{"compound": "titanium diantimonide", "space_group": "C2/m", "system": "121Sb Mössbauer spectrum", "method": "DFT (r2SCAN)", "average Mössbauer isomer shift (IS) referenced to InSb [mm/s]": -0.69}
{"compound": "Li2Fe3(P2O7)2", "space_group": "P2_1/c", "method": "r²SCAN+U", "closest P–O contact distance [Å]": 1.51, "closest Li–O contact distance [Å]": 1.99, "closest Fe–O contact distance [Å]": 2.05}
{"compound": "LaAuAl6", "space_group": "P4/mmm", "method": "DFT (r2SCAN)", "Bader volume averaged over La sites [Å³]": 23.8, "Bader volume averaged over Au sites [Å³]": 37.3, "Bader volume averaged over Al sites [Å³]": 16.0}
{"compound": "Fe3Sn2S2", "space_group": "R-3m", "method": "DFT (r2SCAN)", "Fe spin moment magnitude (with SOC) [μB]": 2.54, "total spin moment (SOC included) [μB per formula unit]": 7.30}